{"formula": "Cu(110) surface carrying 1.4 adsorbed iodine atoms per nm², with no termination before adsorption", "case": "0.72 nm² cell", "xc": "r²SCAN+rVV10", "Q_Bader (mean, before modification) of surface Cu that ends up bonded to 1 added I [e]": 0.00, "average Bader charge on surface Cu atoms with 1 added I, after surface modification [e]": 0.07, "initial mean bond distance to back-bonded Cu neighbors, intact bonds, for surface Cu that takes up 1 added I [Å]": 2.474, "mean Cu–Cu back-bond length after modification, intact back bonds of surface Cu bonded to 1 added I [Å]": 2.497}
{"formula": "H adsorbed on clean Si(100)-p(2×2) with tilted dimers, 6.8 atoms/nm²", "case": "1.18 nm² cell", "xc": "r²SCAN+rVV10", "Q_Bader (mean, before modification) of surface Si that ends up bonded to 1 added H [e]": -0.01, "average Bader charge on surface Si atoms with 1 added H, after surface modification [e]": 0.68, "initial mean bond distance to back-bonded Si neighbors, intact bonds, for surface Si that takes up 1 added H [Å]": 2.352, "mean Si–Si back-bond length after modification, intact back bonds of surface Si bonded to 1 added H [Å]": 2.373}
{"formula": "initially bare amorphous HfO2 surface at an adsorbed HBr coverage of 2.5 nm⁻²", "case": "1.20 nm² cell", "xc": "r²SCAN+rVV10", "remark": "a rebuilt layer, which a real surface needn't reach; one patch of a glass that a learned potential made", "Q_Bader (mean, before modification) of surface Hf that ends up bonded to 1 added Br [e]": 2.66, "average Bader charge on surface Hf atoms with 1 added Br, after surface modification [e]": 2.67, "initial mean bond distance to back-bonded O neighbors, intact bonds, for surface Hf that takes up 1 added Br [Å]": 2.084, "mean bond distance from surface Hf carrying 1 added Br to its back-bonded O neighbors, intact bonds, after modification [Å]": 2.129}
{"formula": "ML-MoS2 with a substitutional Cl density of 1.4 nm⁻² on S sites", "case": "1.40 nm² cell", "xc": "r²SCAN+rVV10", "Q_Bader (mean, before modification) of surface Mo that ends up bonded to 1 added Cl [e]": 1.33, "average Bader charge on surface Mo atoms with 1 added Cl, after surface modification [e]": 1.30, "initial mean bond distance to back-bonded S neighbors, intact bonds, for surface Mo that takes up 1 added Cl [Å]": 2.403, "mean bond distance from surface Mo carrying 1 added Cl to its back-bonded S neighbors, intact bonds, after modification [Å]": 2.402}